{"formula": "Mo₃ZnSi₅ (molybdenum zinc silicide)", "sg": "I4mm, no. 107", "xc": "r2SCAN meta-GGA", "density [g/cm³]": 6.66, "cohesive energy [eV/atom]": 4.91, "states at Fermi level [per eV per atom]": 0.626}
{"formula": "Mo₃OsPt₂ intermetallic", "sg": "P2₁/m, no. 11", "xc": "r2SCAN meta-GGA", "density [g/cm³]": 16.03, "energy above competing phases [meV/atom]": -29, "cohesive energy [eV/atom]": 6.31, "states at Fermi level [per eV per atom]": 0.54}
{"formula": "Ti8As2S9", "sg": "C2/m", "xc": "r2SCAN meta-GGA", "density [g/cm³]": 3.73, "energy above competing phases [meV/atom]": 60, "cohesive energy [eV/atom]": 5.13, "states at Fermi level [per eV per atom]": 0.47}
{"formula": "BaCuSeF", "sg": "P4/nmm", "xc": "r2SCAN meta-GGA", "density [g/cm³]": 6.08, "energy above competing phases [meV/atom]": -26, "cohesive energy [eV/atom]": 4.58}
{"formula": "InTe", "sg": "P63/mmc", "xc": "r2SCAN meta-GGA", "density [g/cm³]": 5.35, "energy above competing phases [meV/atom]": -53, "cohesive energy [eV/atom]": 2.81, "expt.": "InTe (tetragonal, I4/mcm): density 6.29 g/cm³"}
{"formula": "CaMo₃S₄ (calcium molybdenum sulfide)", "sg": "P-1, no. 2", "xc": "r²SCAN+rVV10", "density [g/cm³]": 5.00, "energy above competing phases [meV/atom]": 16, "cohesive energy [eV/atom]": 5.24}
{"formula": "Cs₁₂Ag₅BiAuTa₅Te₂₀Se₄", "sg": "F222, no. 22", "xc": "r2SCAN meta-GGA", "density [g/cm³]": 5.28, "energy above competing phases [meV/atom]": 68, "cohesive energy [eV/atom]": 3.36}
{"formula": "LiB₇As₂P₆", "sg": "P-42m, no. 111", "xc": "DFT (PBEsol)", "density [g/cm³]": 3.36, "energy above competing phases [meV/atom]": 41}
{"formula": "ordered Mg₀.₂Zn₀.₈O", "sg": "I-4, no. 82", "xc": "r²SCAN+rVV10", "density [g/cm³]": 5.18, "energy above competing phases [meV/atom]": 36, "cohesive energy [eV/atom]": 4.16}
{"formula": "Hf₃Tl₂C₂ (hafnium thallium carbide)", "sg": "C2/m, no. 12", "xc": "r2SCAN meta-GGA", "density [g/cm³]": 13.15, "cohesive energy [eV/atom]": 6.15, "states at Fermi level [per eV per atom]": 0.474}
{"formula": "ordered Ga₀.₂₅Al₀.₇₅GeAsO₆", "sg": "P-3, no. 147", "xc": "r²SCAN+rVV10", "density [g/cm³]": 5.71, "energy above competing phases [meV/atom]": 65, "cohesive energy [eV/atom]": 5.06}
{"formula": "LiPt intermetallic", "sg": "P-6m2, no. 187", "xc": "r2SCAN meta-GGA", "density [g/cm³]": 12.34, "cohesive energy [eV/atom]": 4.27, "states at Fermi level [per eV per atom]": 0.283}
{"formula": "LaPaO4", "sg": "I41/amd", "xc": "r2SCAN meta-GGA", "density [g/cm³]": 8.57, "energy above competing phases [meV/atom]": 35, "cohesive energy [eV/atom]": 7.54}
{"formula": "Cu₂P (copper phosphide)", "sg": "Fm-3m, no. 225", "xc": "r2SCAN meta-GGA", "density [g/cm³]": 6.50, "energy above competing phases [meV/atom]": -24, "cohesive energy [eV/atom]": 3.85, "states at Fermi level [per eV per atom]": 0.38, "expt.": "Cu2P (phase not stated): density 6.4 g/cm³"}
{"formula": "La2Ni2Br", "sg": "P-6m2", "xc": "r2SCAN meta-GGA", "density [g/cm³]": 6.43, "energy above competing phases [meV/atom]": -46, "cohesive energy [eV/atom]": 4.59, "states at Fermi level [per eV per atom]": 0.89}
{"formula": "HgB₄As₄S", "sg": "I-4, no. 82", "xc": "r²SCAN+rVV10", "density [g/cm³]": 6.22, "energy above competing phases [meV/atom]": 330, "cohesive energy [eV/atom]": 3.97}
{"formula": "Ca4AlSi3", "sg": "Imm2", "xc": "r2SCAN meta-GGA", "density [g/cm³]": 2.27, "energy above competing phases [meV/atom]": 10, "cohesive energy [eV/atom]": 3.78, "states at Fermi level [per eV per atom]": 0.25}
{"formula": "Cu6AuO8", "sg": "Immm", "xc": "r2SCAN meta-GGA", "density [g/cm³]": 6.79, "energy above competing phases [meV/atom]": 16, "cohesive energy [eV/atom]": 3.93, "states at Fermi level [per eV per atom]": 0.16}
{"formula": "Pd₃Pt₃GeSb₂", "sg": "P-62m, no. 189", "xc": "DFT-LDA", "density [g/cm³]": 13.79, "energy above competing phases [meV/atom]": 59, "states at Fermi level [per eV per atom]": 0.50}
{"formula": "PtZn₃ intermetallic", "sg": "I4/mmm, no. 139", "xc": "r2SCAN meta-GGA", "density [g/cm³]": 11.66, "energy above competing phases [meV/atom]": -12, "cohesive energy [eV/atom]": 2.96, "states at Fermi level [per eV per atom]": 0.21}
{"formula": "Fe2Ni2S", "sg": "I4/m", "xc": "r2SCAN meta-GGA", "density [g/cm³]": 6.21, "energy above competing phases [meV/atom]": 193, "cohesive energy [eV/atom]": 4.42, "states at Fermi level [per eV per atom]": 0.61}
{"formula": "Ta4W3As2", "sg": "I4/mmm", "xc": "r2SCAN meta-GGA", "density [g/cm³]": 15.37, "energy above competing phases [meV/atom]": 92, "cohesive energy [eV/atom]": 7.10, "states at Fermi level [per eV per atom]": 0.35}
{"formula": "Mg2Pd6B", "sg": "P63mc", "xc": "r2SCAN meta-GGA", "density [g/cm³]": 8.84, "energy above competing phases [meV/atom]": 37, "cohesive energy [eV/atom]": 4.36, "states at Fermi level [per eV per atom]": 0.26}
{"formula": "CsNb₈O₁₄ (cesium niobium oxide)", "sg": "C2/m, no. 12", "xc": "r2SCAN meta-GGA", "density [g/cm³]": 6.31, "energy above competing phases [meV/atom]": 27, "cohesive energy [eV/atom]": 6.62, "states at Fermi level [per eV per atom]": 0.10}
{"formula": "V₅B₆ (vanadium boride)", "sg": "I4₁/amd, no. 141", "xc": "revTPSS", "density [g/cm³]": 5.64, "states at Fermi level [per eV per atom]": 0.35}
{"formula": "Ti4BeGe5Sb2", "sg": "Amm2", "xc": "r2SCAN meta-GGA", "density [g/cm³]": 6.61, "energy above competing phases [meV/atom]": 59, "cohesive energy [eV/atom]": 4.31, "states at Fermi level [per eV per atom]": 0.49}
{"formula": "ScH₂I", "sg": "Pcca, no. 54", "xc": "r2SCAN meta-GGA", "density [g/cm³]": 3.66, "energy above competing phases [meV/atom]": 36, "cohesive energy [eV/atom]": 3.34}
{"formula": "BiZr₄Te₃ (bismuth zirconium telluride)", "sg": "Pmmn, no. 59", "xc": "r²SCAN+rVV10", "density [g/cm³]": 7.72, "energy above competing phases [meV/atom]": 31, "cohesive energy [eV/atom]": 5.15, "states at Fermi level [per eV per atom]": 0.59}
{"formula": "SrAl₂O(BO₃)₂", "sg": "P2₁/m, no. 11", "xc": "r2SCAN meta-GGA", "density [g/cm³]": 3.17, "cohesive energy [eV/atom]": 6.44}
{"formula": "Pd₂Pt₃Al₂ intermetallic", "sg": "Ibam, no. 72", "xc": "r2SCAN meta-GGA", "density [g/cm³]": 13.55, "energy above competing phases [meV/atom]": 32, "cohesive energy [eV/atom]": 5.39, "states at Fermi level [per eV per atom]": 0.40}
{"formula": "Hf₂ZnGe₃Se", "sg": "P4/nmm, no. 129", "xc": "r2SCAN meta-GGA", "density [g/cm³]": 9.62, "energy above competing phases [meV/atom]": 7, "cohesive energy [eV/atom]": 4.70, "states at Fermi level [per eV per atom]": 0.16}
{"formula": "Ba₂Sr₄Cr₂Ge₃WO₁₈", "sg": "P-3m1, no. 164", "xc": "r2SCAN meta-GGA", "density [g/cm³]": 6.67, "cohesive energy [eV/atom]": 5.59}